DFT results

trigonal Te (P3121), interstitial As by DD-RSH-CAM => distance from the As atom to its nearest neighbour, Te (charge +3) 2.63 Å
ZnO, N-H pair (N_O–H_i), M_tot = 1 μ_B at q = +1, M_tot = 0 μ_B at q = 0, metastable state at q = +1 by HSE06 + one-dimensional multiphonon theory (remark: from an extrapolated curve; such values missed their lab check badly, and real capture can be far faster) => direct multiphonon capture cross-section at 300 K (hole capture at charge 0) 1.7e-15 cm², direct multiphonon capture cross-section at 150 K (hole capture at charge 0) 4.7e-16 cm², direct multiphonon capture cross-section at 450 K (hole capture at charge 0) 3e-15 cm², direct multiphonon capture coefficient at 300 K (hole capture at charge 0) 1.5e-08 cm³/s, activation energy of the capture cross-section near 300 K (hole capture at charge 0) 0.04 eV
clean Ru(0001) surface after addition of 7.9 Cl/nm², recoil ejection of RuCl from the surface, kick along the outward normal to the group fragment of 1 Ru and 1 Cl as a whole with ligands that it shared with its neighbours, which has 9 Ru-Ru, 2 Ru-Cl and 2 Cl-Ru bonds to the surface and whose Ru lies 2.09 Å below the highest atom, 0.76 nm² cell at 0 K, one trajectory after a recoil of 10.08 eV by r2SCAN molecular dynamics => rise of the fragment of 1 Ru and 1 Cl (at 14.89 fs) 0.55 Å, rise of the fragment of 1 Ru and 1 Cl (at 29.95 fs) 1.06 Å, rise of the fragment of 1 Ru and 1 Cl (at 46.34 fs) 1.56 Å, rise of the fragment of 1 Ru and 1 Cl (at 64.26 fs) 2.05 Å, rise of the fragment of 1 Ru and 1 Cl (at 82.29 fs) 2.50 Å, rise of the fragment of 1 Ru and 1 Cl (at 105.19 fs) 3.03 Å
CuCl(110), reaction Cu(NMe3)2* + Cl* → Cu vacancy + CuCl(NMe3)2(g) at a top Cu atom (originally bonded to 3 Cl), 1.60 nm² cell by RPBE//r2SCAN+rVV10 (remark: not checked against measurements; the whole slab distorted, so it may not be the real surface) => desorption energy of the etch product 0.15 eV
aqueous cleavage of the Si-As bond of SiH2(OH)-AsH2 (a cluster model of arsenic-doped silicon) by F⁻ with NH4⁺, 3 extra explicit H2O, [preassociated etchant] = 1 M, associative mechanism by PBE0-D3(BJ)/SMD//B3LYP-D4 (remark: this method missed its lab check) => Gibbs energy of the product complex relative to the separated reactants (25 °C) -30.0 kJ/mol
N penetration into NiAl(110) (Al/Ni termination), most weakly bound atom of a 5.7 atoms/nm² N adlayer (4 per cell), the rest remaining adsorbed, from its most stable subsurface site within 2.15 Å of the surface to its most stable site at a depth of 2.15–4.3 Å by r2SCAN+rVV10 on rescaled rev-vdW-DF2 geometries (remark: not checked against measurements) => overall barrier (without zero-point energy) 0.08 eV
the gas-phase ligand exchange Sn(CH3)4 + Si2H6 → SnH(CH3)3 + CH3SiH2SiH3 by transition-state theory with Eckart tunneling on PBE0-D3(BJ)//ωB97X-D3(BJ) (remark: not checked against measurements) => log10 of the rate constant in cm³ molecule⁻¹ s⁻¹ (100 °C, high-pressure limit) -46.5, log10 of the rate constant in cm³ molecule⁻¹ s⁻¹ (200 °C, high-pressure limit) -39.6, log10 of the rate constant in cm³ molecule⁻¹ s⁻¹ (300 °C, high-pressure limit) -35.2, log10 of the rate constant in cm³ molecule⁻¹ s⁻¹ (400 °C, high-pressure limit) -32.0
HfO2 (Pca2_1), polar o-phase (b < c < a setting), (110)[001] shear, remaining stresses relaxed by HSE06 on r2SCAN geometries (remark: the same calculation in r2SCAN missed its lab check; the functionals may not fail in the same way) => ideal shear strength (estimated at r2SCAN's peak strain) 6.60 GPa
pristine copper (111) substrate, surface Cu atom (bonded to 9 Cu, and to C of the adsorbate; 0.2 Å above the adsorbate-free surface's top heavy atom; one of 2 alike) beside intact adsorbed tricarbonyl(1,3-cyclohexadiene)ruthenium, at a coverage of 1.14/nm² by r2SCAN+rVV10 (remark: partly dissociated, with a bond stretched by over 18%; at best metastable, as a reacted form is lower) => shortest bond length Cu-Cu 2.48 Å, longest bond length Cu-Cu 2.62 Å, bond length Cu-C (to the adsorbate) 2.12 Å
a-In–Ga–Zn–O with cation ratio In:Ga:Zn = 1:1:2, Ga atom (neighbours O at 1.83, 1.84 and 1.85 Å; H at 1.62 Å; nearest metal Ga at 3.08 Å; 1.62 Å from the defect) at an O vacancy with one H 3.1 Å away (charge -1; as H on metal; the missing O was bonded to 2 Ga and 1 Zn; the metals nearest to the vacant site are In at 1.8 Å, Zn at 2.1 Å, Ga at 2.7 Å, In at 3.0 Å and Ga at 3.1 Å) by r2SCAN ΔSCF (remark: not checked against measurements; a learned potential made the glass; it may ionize in a larger cell; metals trap two of the electrons, and in HSE06 such forms are almost never as stable as charge +1; without the cell's charged background, about 0.2 eV higher per unit of positive charge) => core-level Ga 2p binding-energy shift (relative to its element's mean in the defect-free film) -0.18 eV
the aqueous cleavage of the Nb-O bond of NbO(OH)2-ONbO(OH)2 (a cluster model of Nb2O5) by HF, 3 further explicit waters, etchant at 1 mol/L, a path on which the metal first binds the new group by r2SCAN-D4/SMD//B3LYP-D4 (remark: this method missed its lab check; the metal has fewer neighbors than in many solids, so may react far more easily than its film; the metal may hold too few waters; ωB97M-V's barriers on metals are below measured ones; forms with a further bridge, which can be much lower, were left out) => Gibbs energy barrier at 25 °C (largest rise from the reactants or any minimum reached first) 31.3 kJ/mol, log10 of the Eyring rate per bond in s⁻¹ (25 °C, 1 mol/L of etchant) 7.3
hydrogen interstitial (H_i) in amorphous Sn-Zn oxide with Sn:Zn = 1:1, average of all samples by r2SCAN + transition-state theory (remark: a learned potential made the glass; the activation energy is too high, to judge by measurements on In-Ga-Zn oxides) => log10 of the defect's diffusivity in cm²/s (at 100 °C, Fermi level at the conduction band minimum, with trapping at charge -1) -17.0, log10 of the defect's diffusivity in cm²/s (at 200 °C, Fermi level at the conduction band minimum, with trapping at charge -1) -13.8, log10 of the defect's diffusivity in cm²/s (at 300 °C, Fermi level at the conduction band minimum, with trapping at charge -1) -11.7, log10 of the defect's diffusivity in cm²/s (at 400 °C, Fermi level at the conduction band minimum, with trapping at charge -1) -10.3
Si, Al-Se pair (Al_Si–Se_Si), spin-1/2 defect with charge 0 in a roughly C_3v configuration by PBEsol on HSE06 geometries (remark: probably depends on the cell's size) => net spin on all the Al atoms 0.02 electrons, net spin on all the Se atoms 0.04 electrons, net spin on all the Si atoms 0.94 electrons
C-type Y2O3, Mn interstitial defect (Mn_i) by DD-RSH-CAM (remark: a lower state may be missing; a charge may not be stable; the carriers may be the host's own; this method missed its lab check) => lowest stable charge -3 e
BPSG dielectric containing three boron and two phosphorus atoms per 14 silicon atoms (represented by Si28B6P4O75), reaction B-O + CH3OH → B-OCH3 + H-O of one molecule with one B-O bond, attack on B in one BO3 unit, breaking a representative 1.35 Å bond to the O that bridges 1 B and 1 Si at 149° by transition-state theory on r2SCAN+rVV10 (remark: not checked against measurements; the glass is a bond-switching model; may be several orders of magnitude too high; the attacked bond doesn't fully break; no tunnelling or back reaction) => log10 of the rate constant in s⁻¹ (once the molecule is beside the bond, 25 °C) -6.1
luzonite Ga3AlAs4 (P-43m), Ag on Ga's site, an ordered alloy, with the pure elements as reservoirs by HSE (remark: not checked against measurements) => formation energy with Fermi level in mid gap 2.33 eV, most stable charge with Fermi level in mid gap -2 e, formation energy with Fermi level at valence band top (charge 0) 2.88 eV, formation energy with Fermi level at valence band top (charge -1) 3.25 eV, formation energy with Fermi level at valence band top (charge -2) 4.00 eV
diffusion of the interstitial B along the coincidence interface of Al-terminated θ-CuAl2(001) with O-terminated α-quartz SiO2(0001), 3:5 lattice match, 15° rotation, strains of 3.5% and -0.4% in SiO2 by RPBE (remark: the same calculation in r2SCAN missed its lab check; an idealized interface; some host atoms leave their sites in the lowest form) => segregation energy from the same defect in bulk CuAl2 (negative if bound) -0.77 eV
reaction WH2Cp2(g) + 10 H2O(g) → W(s) + 10 CO(g) + 16 H2(g) by optB88-vdW//rev-vdW-DF2 (remark: this method missed its lab check, putting depositions too far uphill) => electronic reaction energy 14.17 eV, reaction free energy with each gas at 1 bar (200 °C) 1.41 eV, reaction free energy with each gas at 1 bar (300 °C) -0.57 eV, reaction free energy with each gas at 1 bar (400 °C) -2.58 eV
bixbyite Sc2O3, Ta interstitial defect (Ta_i), using elemental reference phases for the atomic chemical potentials by rev-vdW-DF2 with HSE06 band edges (remark: a lower state may be missing; an unsure finite-size correction; not checked against measurements) => formation energy with Fermi level in mid gap 3.23 eV, most stable charge with Fermi level in mid gap 4 e
Ag (Fm-3m), interstitial N (N_i) diffusion, NH3 and H2 partial pressures of 1 bar each, dilute-solution approximation, compound formation neglected by r2SCAN+rVV10 + harmonic transition-state theory on rescaled r2SCAN geometries and vibrations (remark: the same calculation in r2SCAN missed its lab check on diffusivities) => log10 of the permeability in atoms/(m s) (100 °C) -35.1, log10 of the permeability in atoms/(m s) (400 °C) -8.7, log10 of the permeability in atoms/(m s) (800 °C) 3.8
bare (10-10) face of AlN, O atom (bonded to C, and to Al of the surface; O-C 1.21 Å, O-surface Al 1.87 Å; one of 2 alike) of intact adsorbed Mo(CO)6, at a coverage of 1.08/nm² by HSE06 ΔSCF on r2SCAN+rVV10 geometries (remark: its lab check passed, but had no case like this; a bond of the surface opens) => core-level O 1s binding energy (from the vacuum level of the adsorbate-free surface, calibrated to one measured line) 537.98 eV
glassy SiO_x at x = 1.75 (Si40O70 structural model), reaction Si-O + HCl → Si-Cl + H-O of one molecule with one Si-O bond, at one 1.65 Å bond picked for a low transition state, with the attacked Si bonded to 3 O and 1 Si, and the leaving O to 2 Si at an angle of 146° to the bond, at the transition state by r2SCAN+rVV10 (remark: the glass is a bond-switching model) => Bader charge of the attacked Si 2.32 e, Bader charge of the leaving O -1.55 e, Bader charge of the molecule's Cl -0.68 e, Bader charge of the transferred H 0.62 e
a-In–Ga–Zn–O with cation ratio In:Ga:Zn = 1:3:2, O atom (bonded to 2 Ga and 1 Zn; 3.84 Å from the defect) at an O vacancy (charge 0; the missing O was bonded to 1 In and 2 Ga; nearest metals Ga at 1.8 Å, In at 1.8 Å, Ga at 2.8 Å, Ga at 3.3 Å and Zn at 3.3 Å) by r²SCAN (remark: not checked against measurements; a learned potential made the glass; with the core hole its sign may differ) => initial-state O 1s binding-energy shift (relative to its element's mean in the defect-free film) -0.02 eV, initial-state O 1s binding-energy shift (relative to the same atom without the defect) -0.47 eV
V_O+H complex in a-GaZnO with Ga:Zn = 1:5, mean over 4 sites in a 1 Ga + 3 Zn environment by HSE (remark: a learned potential made the glass; not checked against measurements) => lowest single-hop barrier (charge +1, H moves among the metals) 1.46 eV